rock-salt KF / PBE / crystal density: 2.434 g/cm3 / mean NN distance: 2.706 Å / lattice constant a: 5.412 Å / mean distance d_avg of the 6 nearest atoms from the K site: 2.706 Å [lab value: density 2.52 g/cm³ (carobbiite, halite group), a = 5.33 Å (sodium chloride structure, 298 K)]